{"compound": "amorphous indium gallium zinc oxide with an atomic ratio of In:Ga:Zn = 1:3:2", "system": "In atom (neighbours O at 2.05, 2.07, 2.10, 2.13 and 2.32 Å; nearest metal In at 3.20 Å; 4.96 Å from the defect) at an O vacancy holding one H (charge 0; as H on metal; the missing O was bonded to 2 Ga and 1 Zn; nearest metals Ga at 1.7 Å, Ga at 1.8 Å, Zn at 2.0 Å, Ga at 3.5 Å and Zn at 3.6 Å)", "method": "LAK on r2SCAN geometries", "remark": "a learned potential made the glass; this form is never the stable one in HSE06", "net s spin on the atom (in its PAW sphere) [electrons]": 0.002, "net p spin on the atom (in its PAW sphere) [electrons]": 0.003, "net d spin on the atom (in its PAW sphere) [electrons]": 0.001}
{"compound": "amorphous Ga-Zn oxide (Ga:Zn = 1:5)", "system": "O atom (neighbours Zn at 1.89 Å (which has 4 O), Zn at 1.89 Å (3 O), Zn at 1.91 Å (4 O); 3.76 Å from the defect) at an O vacancy (charge +1; the missing O was bonded to 4 Zn; nearest metals Zn at 1.6 Å, Zn at 2.1 Å, Zn at 2.7 Å, Zn at 2.7 Å and Ga at 3.2 Å)", "method": "HSE06 on r2SCAN geometries", "remark": "a learned potential made the glass; this form is never the stable one in HSE06", "net s spin on the atom (in its PAW sphere) [electrons]": 0.003, "net p spin on the atom (in its PAW sphere) [electrons]": 0.037}
{"compound": "amorphous InGaZnO4 (cooled at 3 K/ps)", "system": "In atom (neighbours O at 2.10, 2.15, 2.15, 2.15, 2.21 and 2.52 Å; nearest metal Zn at 2.92 Å; 3.08 Å from the defect) at interstitial H (charge 0; as H on metal; nearest metals Zn at 1.8 Å, Zn at 2.1 Å, In at 2.6 Å, Zn at 2.8 Å and In at 3.1 Å)", "method": "r²SCAN", "remark": "a learned potential made the glass; the structure isn't a minimum in HSE06; this form is never the stable one in HSE06", "net s spin on the atom (in its PAW sphere) [electrons]": -0.001, "net p spin on the atom (in its PAW sphere) [electrons]": -0.001, "net d spin on the atom (in its PAW sphere) [electrons]": 0.000}
{"compound": "amorphous indium gallium zinc oxide with an atomic ratio of In:Ga:Zn = 4:2:3", "system": "O atom (neighbours Ga at 1.84 Å (which has 3 O), Zn at 1.97 Å (4 O), In at 2.11 Å (5 O), In at 2.63 Å (6 O); 2.82 Å from the defect) at an O vacancy (charge +1; the missing O was bonded to 1 In, 1 Ga and 1 Zn; nearest metals Ga at 1.7 Å, In at 2.0 Å, Zn at 2.3 Å, In at 3.2 Å and Zn at 3.4 Å)", "method": "r²SCAN", "remark": "a learned potential made the glass; this form is never the stable one in HSE06", "net s spin on the atom (in its PAW sphere) [electrons]": 0.002, "net p spin on the atom (in its PAW sphere) [electrons]": 0.052}
{"compound": "amorphous Ga-Zn mixed oxide with a molar Ga-to-Zn ratio of 1:2", "system": "O atom (neighbours Zn at 1.97 Å (which has 4 O), Zn at 2.03 Å (4 O), Zn at 2.04 Å (4 O), Zn at 2.14 Å (4 O); H at 2.28 Å; 2.28 Å from the defect) with the most spin in its sphere at interstitial H (charge 0; as H on metal; nearest metals Zn at 1.7 Å, Zn at 1.8 Å, Zn at 1.9 Å, Zn at 2.8 Å and Zn at 3.5 Å)", "method": "r²SCAN", "remark": "a learned potential made the glass; the structure isn't a minimum in HSE06; this form is never the stable one in HSE06", "net s spin on the atom (in its PAW sphere) [electrons]": 0.007, "net p spin on the atom (in its PAW sphere) [electrons]": 0.188}
{"compound": "amorphous Ga-Zn mixed oxide with a molar Ga-to-Zn ratio of 5:1", "system": "Ga atom (neighbours O at 1.83, 1.85 and 1.95 Å; nearest metal Ga at 3.02 Å; 1.55 Å from the defect) with the most spin in its sphere at an O vacancy (charge +1; the missing O was bonded to 3 Ga and 1 Zn; nearest metals Ga at 1.6 Å, Zn at 2.2 Å, Ga at 2.5 Å, Ga at 2.5 Å and Ga at 3.2 Å)", "method": "LAK on r2SCAN geometries", "remark": "a learned potential made the glass; this form is never the stable one in HSE06", "net s spin on the atom (in its PAW sphere) [electrons]": 0.176, "net p spin on the atom (in its PAW sphere) [electrons]": 0.123, "net d spin on the atom (in its PAW sphere) [electrons]": -0.001}
{"compound": "amorphous Ga-Zn mixed oxide with a molar Ga-to-Zn ratio of 1:1", "system": "O atom (neighbours Ga at 1.84 Å (which has 3 O), Ga at 1.87 Å (4 O), Zn at 2.09 Å (5 O); 2.57 Å from the defect) at an O vacancy (charge +1; the missing O was bonded to 2 Ga and 2 Zn; nearest metals Zn at 1.9 Å, Ga at 2.0 Å, Ga at 2.5 Å, Zn at 2.6 Å and Zn at 3.1 Å)", "method": "HSE06 on r2SCAN geometries", "remark": "a learned potential made the glass; this form is never the stable one in HSE06", "net s spin on the atom (in its PAW sphere) [electrons]": 0.007, "net p spin on the atom (in its PAW sphere) [electrons]": 0.036}
{"compound": "amorphous indium gallium zinc oxide with an atomic ratio of In:Ga:Zn = 1:3:6", "system": "Zn atom (neighbours O at 1.86, 1.91 and 1.93 Å; nearest metal Ga at 3.03 Å; 2.18 Å from the defect) at an O vacancy (charge +1; the missing O was bonded to 1 In, 2 Ga and 1 Zn; nearest metals Ga at 1.7 Å, Zn at 2.2 Å, In at 2.6 Å, Ga at 2.8 Å and Ga at 3.1 Å)", "method": "LAK on r2SCAN geometries", "remark": "a learned potential made the glass; this form is never the stable one in HSE06", "net s spin on the atom (in its PAW sphere) [electrons]": 0.003, "net p spin on the atom (in its PAW sphere) [electrons]": 0.010, "net d spin on the atom (in its PAW sphere) [electrons]": 0.009}
{"compound": "amorphous indium gallium zinc oxide with an atomic ratio of In:Ga:Zn = 1:2:1", "system": "In atom (neighbours O at 2.09, 2.15, 2.55 and 2.64 Å; nearest metal In at 3.14 Å; 2.6 Å from the defect) with the most spin in its sphere at an O vacancy holding one H (charge 0; as H on metal; the missing O was bonded to 1 In and 2 Zn; nearest metals Zn at 1.8 Å, Zn at 1.8 Å, In at 2.6 Å, Ga at 3.3 Å and Ga at 3.7 Å)", "method": "HSE06 on r2SCAN geometries", "remark": "a learned potential made the glass; this form is never the stable one in HSE06", "net s spin on the atom (in its PAW sphere) [electrons]": 0.287, "net p spin on the atom (in its PAW sphere) [electrons]": 0.067, "net d spin on the atom (in its PAW sphere) [electrons]": 0.002}
{"compound": "amorphous In-Ga-Zn oxide (In:Ga:Zn = 2:3:1)", "system": "In atom (neighbours O at 2.08, 2.11, 2.12, 2.13 and 2.20 Å; nearest metal Zn at 3.06 Å; 3.22 Å from the defect) at an O vacancy (charge +1; the missing O was bonded to 1 In and 2 Ga; nearest metals Ga at 1.9 Å, In at 2.6 Å, Ga at 2.8 Å, In at 3.2 Å and Ga at 3.5 Å)", "method": "r²SCAN", "remark": "a learned potential made the glass; it may ionize in a larger cell; this form is never the stable one in HSE06", "net s spin on the atom (in its PAW sphere) [electrons]": 0.005, "net p spin on the atom (in its PAW sphere) [electrons]": 0.000, "net d spin on the atom (in its PAW sphere) [electrons]": 0.000}
{"compound": "amorphous In-Ga mixed oxide with a molar In-to-Ga ratio of 1:5", "system": "Ga atom (neighbours O at 1.81, 1.84 and 1.87 Å; nearest metal Ga at 2.80 Å; 1.69 Å from the defect) with the most spin in its sphere at an O vacancy (charge +1; the missing O was bonded to 3 Ga; nearest metals Ga at 1.7 Å, Ga at 1.9 Å, Ga at 2.3 Å, In at 3.5 Å and Ga at 3.7 Å)", "method": "LAK on r2SCAN geometries", "remark": "a learned potential made the glass; this form is never the stable one in HSE06", "net s spin on the atom (in its PAW sphere) [electrons]": 0.065, "net p spin on the atom (in its PAW sphere) [electrons]": 0.096, "net d spin on the atom (in its PAW sphere) [electrons]": 0.015}
{"compound": "amorphous Ga-Zn oxide (Ga:Zn = 2:1)", "system": "O atom (neighbours Ga at 1.87 Å (which has 3 O), Ga at 1.95 Å (5 O), Zn at 2.10 Å (4 O), Ga at 2.20 Å (5 O); 2.94 Å from the defect) at an O vacancy (charge +1; the missing O was bonded to 2 Ga and 2 Zn; nearest metals Ga at 1.8 Å, Ga at 2.0 Å, Zn at 2.5 Å, Zn at 2.5 Å and Zn at 2.8 Å)", "method": "LAK on r2SCAN geometries", "remark": "a learned potential made the glass; this form is never the stable one in HSE06", "net s spin on the atom (in its PAW sphere) [electrons]": 0.006, "net p spin on the atom (in its PAW sphere) [electrons]": 0.051}
{"compound": "amorphous indium gallium zinc oxide with an atomic ratio of In:Ga:Zn = 5:1:6", "system": "In atom (neighbours O at 2.04, 2.10, 2.13, 2.15 and 2.28 Å; nearest metal Zn at 2.91 Å; 2.52 Å from the defect) at interstitial H (charge 0; as H on metal; nearest metals Zn at 1.7 Å, In at 2.5 Å, Zn at 3.1 Å, In at 3.1 Å and In at 3.3 Å)", "method": "HSE06 on r2SCAN geometries", "remark": "a learned potential made the glass; the structure isn't a minimum in HSE06; this form is never the stable one in HSE06", "net s spin on the atom (in its PAW sphere) [electrons]": -0.004, "net p spin on the atom (in its PAW sphere) [electrons]": 0.001, "net d spin on the atom (in its PAW sphere) [electrons]": 0.005}
{"compound": "amorphous In-Zn mixed oxide with a molar In-to-Zn ratio of 1:5", "system": "Zn atom (neighbours O at 1.95, 1.95, 1.97 and 2.00 Å; nearest metal Zn at 2.77 Å; 2.76 Å from the defect) at interstitial H (charge 0; as H on metal; nearest metals Zn at 1.7 Å, Zn at 1.7 Å, Zn at 2.6 Å, Zn at 2.8 Å and Zn at 2.9 Å)", "method": "HSE06 on r2SCAN geometries", "remark": "a learned potential made the glass; this form is never the stable one in HSE06", "net s spin on the atom (in its PAW sphere) [electrons]": -0.001, "net p spin on the atom (in its PAW sphere) [electrons]": -0.001, "net d spin on the atom (in its PAW sphere) [electrons]": 0.001}
{"compound": "amorphous In-Ga oxide (In:Ga = 1:2)", "system": "In atom (neighbours O at 2.14, 2.16, 2.20, 2.35 and 2.54 Å; nearest metal In at 3.05 Å; 2.26 Å from the defect) with the most spin in its sphere at an O vacancy (charge +1; the missing O was bonded to 4 In; nearest metals In at 2.2 Å, In at 2.3 Å, In at 2.3 Å, Ga at 3.3 Å and Ga at 3.6 Å)", "method": "HSE06 on r2SCAN geometries", "remark": "a learned potential made the glass; it may ionize in a larger cell; this form is never the stable one in HSE06", "net s spin on the atom (in its PAW sphere) [electrons]": 0.094, "net p spin on the atom (in its PAW sphere) [electrons]": 0.032, "net d spin on the atom (in its PAW sphere) [electrons]": 0.011}
{"compound": "amorphous Ga₂O₃", "system": "O atom (neighbours Ga at 1.85 Å (which has 4 O), Ga at 1.88 Å (5 O), Ga at 1.93 Å (3 O); 3.13 Å from the defect) at an O vacancy holding one H (charge 0; as H on metal; the missing O was bonded to 3 Ga; nearest metals Ga at 1.8 Å, Ga at 2.2 Å, Ga at 2.2 Å, Ga at 3.0 Å and Ga at 3.2 Å)", "method": "HSE06 on r2SCAN geometries", "remark": "a learned potential made the glass; this form is never the stable one in HSE06", "net s spin on the atom (in its PAW sphere) [electrons]": 0.011, "net p spin on the atom (in its PAW sphere) [electrons]": 0.062}
{"compound": "amorphous In-Ga mixed oxide with a molar In-to-Ga ratio of 3:1", "system": "In atom (neighbours O at 2.14, 2.19, 2.21, 2.25 and 2.34 Å; nearest metal Ga at 3.04 Å; 2.11 Å from the defect) at an O vacancy (charge +1; the missing O was bonded to 1 In and 2 Ga; nearest metals Ga at 1.7 Å, In at 2.1 Å, Ga at 2.4 Å, Ga at 2.7 Å and Ga at 3.5 Å)", "method": "LAK on r2SCAN geometries", "remark": "a learned potential made the glass; this form is never the stable one in HSE06", "net s spin on the atom (in its PAW sphere) [electrons]": 0.042, "net p spin on the atom (in its PAW sphere) [electrons]": 0.041, "net d spin on the atom (in its PAW sphere) [electrons]": 0.009}
{"compound": "amorphous indium gallium zinc oxide with an atomic ratio of In:Ga:Zn = 1:4:1", "system": "In atom (neighbours O at 2.11, 2.11, 2.13, 2.21 and 2.28 Å; nearest metal Ga at 3.08 Å; 5.36 Å from the defect) at an O vacancy (charge +1; the missing O was bonded to 3 Ga; nearest metals Ga at 1.8 Å, Ga at 2.4 Å, Ga at 2.8 Å, Ga at 2.9 Å and Ga at 3.1 Å)", "method": "HSE06 on r2SCAN geometries", "remark": "a learned potential made the glass; this form is never the stable one in HSE06", "net s spin on the atom (in its PAW sphere) [electrons]": 0.001, "net p spin on the atom (in its PAW sphere) [electrons]": 0.001, "net d spin on the atom (in its PAW sphere) [electrons]": 0.000}
{"compound": "amorphous In-Ga-Zn oxide (In:Ga:Zn = 2:1:2)", "system": "Ga atom (neighbours O at 1.83, 1.87, 1.90 and 2.07 Å; nearest metal Zn at 2.88 Å; 1.73 Å from the defect) at an O vacancy (charge +1; the missing O was bonded to 1 In, 1 Ga and 1 Zn; nearest metals Ga at 1.7 Å, Zn at 1.9 Å, In at 2.1 Å, Zn at 3.3 Å and In at 3.4 Å)", "method": "LAK on r2SCAN geometries", "remark": "a learned potential made the glass; this form is never the stable one in HSE06", "net s spin on the atom (in its PAW sphere) [electrons]": 0.032, "net p spin on the atom (in its PAW sphere) [electrons]": 0.040, "net d spin on the atom (in its PAW sphere) [electrons]": 0.009}
{"compound": "amorphous In-Zn mixed oxide with a molar In-to-Zn ratio of 1:1", "system": "In atom (neighbours O at 2.15, 2.16, 2.20, 2.25, 2.25 and 2.27 Å; nearest metal Zn at 3.02 Å; 3.97 Å from the defect) at interstitial H (charge 0; as H on metal; nearest metals Zn at 1.6 Å, Zn at 1.9 Å, In at 2.4 Å, Zn at 3.1 Å and Zn at 3.2 Å)", "method": "HSE06 on r2SCAN geometries", "remark": "a learned potential made the glass; the structure isn't a minimum in HSE06; this form is never the stable one in HSE06", "net s spin on the atom (in its PAW sphere) [electrons]": -0.002, "net p spin on the atom (in its PAW sphere) [electrons]": -0.001, "net d spin on the atom (in its PAW sphere) [electrons]": 0.001}
{"compound": "amorphous indium gallium zinc oxide with an atomic ratio of In:Ga:Zn = 3:2:1", "system": "O atom (neighbours Ga at 1.80 Å (which has 3 O), In at 2.13 Å (6 O), In at 2.61 Å (6 O); 3.09 Å from the defect) at an O vacancy (charge +1; the missing O was bonded to 2 In and 2 Ga; nearest metals Ga at 1.8 Å, Ga at 1.9 Å, In at 2.2 Å, In at 2.4 Å and Ga at 3.5 Å)", "method": "HSE06 on r2SCAN geometries", "remark": "a learned potential made the glass; this form is never the stable one in HSE06", "net s spin on the atom (in its PAW sphere) [electrons]": 0.006, "net p spin on the atom (in its PAW sphere) [electrons]": 0.067}
{"compound": "amorphous In-Ga-Zn oxide (In:Ga:Zn = 5:1:3)", "system": "O atom (neighbours Ga at 1.81 Å (which has 4 O), Zn at 1.94 Å (4 O), In at 2.27 Å (5 O); 2.98 Å from the defect) at an O vacancy (charge +1; the missing O was bonded to 4 In; nearest metals In at 2.0 Å, In at 2.0 Å, In at 2.3 Å, In at 3.6 Å and In at 3.7 Å)", "method": "r²SCAN", "remark": "a learned potential made the glass; it may ionize in a larger cell; this form is never the stable one in HSE06", "net s spin on the atom (in its PAW sphere) [electrons]": 0.006, "net p spin on the atom (in its PAW sphere) [electrons]": 0.043}
{"compound": "amorphous indium gallium zinc oxide with an atomic ratio of In:Ga:Zn = 4:1:1", "system": "In atom (neighbours O at 2.08, 2.11, 2.12, 2.16 and 2.18 Å; nearest metal In at 3.09 Å; 2.73 Å from the defect) at interstitial H (charge 0; as H on metal; nearest metals Zn at 1.7 Å, In at 2.7 Å, In at 2.7 Å, In at 2.8 Å and In at 3.0 Å)", "method": "r²SCAN", "remark": "a learned potential made the glass; this form is never the stable one in HSE06", "net s spin on the atom (in its PAW sphere) [electrons]": -0.002, "net p spin on the atom (in its PAW sphere) [electrons]": -0.002, "net d spin on the atom (in its PAW sphere) [electrons]": 0.000}
{"compound": "amorphous indium gallium zinc oxide with an atomic ratio of In:Ga:Zn = 3:1:2", "system": "Zn atom (neighbours O at 1.98, 2.00, 2.01 and 2.06 Å; H at 1.84 Å; nearest metal In at 2.91 Å; 1.84 Å from the defect) at interstitial H (charge 0; as H on metal; nearest metals Zn at 1.8 Å, In at 2.3 Å, In at 2.8 Å, Zn at 3.0 Å and Ga at 3.1 Å)", "method": "LAK on r2SCAN geometries", "remark": "a learned potential made the glass; the structure isn't a minimum in HSE06; this form is never the stable one in HSE06", "net s spin on the atom (in its PAW sphere) [electrons]": -0.011, "net p spin on the atom (in its PAW sphere) [electrons]": -0.007, "net d spin on the atom (in its PAW sphere) [electrons]": 0.054}